Task: estimate the GGA-PBEsol result for CuIn2O4 in Fd-3m (remark: doubtful: a missing or small moment may come from starting with too little spin, or none).
Answer: D(E) averaged from about 0.4 eV below to about 0.4 eV above E_F 0.629 states/eV per atom

Q: What does GFN1-xTB (tight binding) give for NbW2MoS8 in Pmm2 (biaxial ε_∥ = +1%, (010) plane)?
A: The D(E) averaged from about 0.4 eV below to about 0.4 eV above E_F is 0.305 states/eV per atom, the elastic strain energy is 2.231 meV atom⁻¹ and the direction-averaged in-plane stress σ_ip (positive for tension) is 1.867 GPa.

In the lab, unstrained Fe (γ (fcc)) shows an ordered moment of 0.7 μB (for Fe, precipitates in fcc copper, 1.5-4.6 K, neutron diffraction).
Task: estimate the SCAN result for elemental iron in I4/mmm (under biaxial strain of +2% in the (001) plane, other dimensions fixed).
Answer: D(E) averaged from about 0.4 eV below to about 0.4 eV above E_F 1.166 states/eV per atom and maximum local spin moment 2.486 μB

Q: What does GGA-PBEsol give for Al8C3N4 in R-3m (under 2.5 GPa pressure)?
A: The D(E) averaged from about 0.4 eV below to about 0.4 eV above E_F is 0.093 states/eV per atom.

Q: What does optB88-vdW give for NbW2MoSe8 in Imm2 (under biaxial strain of +2.25% in the (010) plane, other dimensions fixed) (remark: doubtful)?
A: The D(E) averaged from about 0.4 eV below to about 0.4 eV above E_F is 0.276 states/eV per atom.

Task: estimate the rev-vdW-DF2 result for NbMo3S7Se in P3m1 (-0.5% biaxial strain in the (0001) plane) (remark: doubtful).
Answer: D(E) averaged from about 0.4 eV below to about 0.4 eV above E_F 0.189 states/eV per atom

Q: What does WC give for SnSi11 in C222 (at 6 GPa)?
A: The D(E) averaged from about 0.4 eV below to about 0.4 eV above E_F is 0.356 states/eV per atom.

Q: What does LDA give for In2B4NSb5 in P3m1?
A: The D(E) averaged from about 0.4 eV below to about 0.4 eV above E_F is 0.280 states/eV per atom.

Q: What does LDA give for MnPBr in Pca2_1 (FM state)?
A: The D(E) averaged from about 0.4 eV below to about 0.4 eV above E_F is 0.671 states/eV per atom, the spin polarization near the Fermi level is -13.99 % and the maximum local spin moment is 3.311 μB.

Task: estimate the SCAN result for TiMo2ReS8 in P-6m2 ([11-20]–[1-100] shear strain: +1.5%) (remark: doubtful).
Answer: D(E) averaged from about 0.4 eV below to about 0.4 eV above E_F 0.270 states/eV per atom

Q: What does r²SCAN give for Pt8GeSi7 in Cm?
A: The D(E) averaged from about 0.4 eV below to about 0.4 eV above E_F is 0.237 states/eV per atom.

Task: estimate the GGA-PBE result for iron triantimonide in Im-3 (-1.6% [111] uniaxial strain).
Answer: D(E) averaged from about 0.4 eV below to about 0.4 eV above E_F 0.734 states/eV per atom, spin polarization near the Fermi level -67.88 %, maximum local spin moment 1.005 μB, elastic strain energy 1.784 meV atom⁻¹ and axial stress under uniaxial loading (tensile positive) -1.450 GPa

Q: What does GGA-PBEsol give for TaNbP2 in P-6?
A: The D(E) averaged from about 0.4 eV below to about 0.4 eV above E_F is 0.391 states/eV per atom.

Task: estimate the PBE+rVV10L result for MgCo6Ge6 in P6/mmm (biaxial ε_∥ = +1%, (10-10) plane).
Answer: D(E) averaged from about 0.4 eV below to about 0.4 eV above E_F 0.636 states/eV per atom

Task: estimate the r²SCAN result for TaNbN2 in Pm (+2% biaxial strain in the (001) plane).
Answer: D(E) averaged from about 0.4 eV below to about 0.4 eV above E_F 0.065 states/eV per atom

Task: estimate the revPBE result for Pt3P in I-4.
Answer: D(E) averaged from about 0.4 eV below to about 0.4 eV above E_F 0.562 states/eV per atom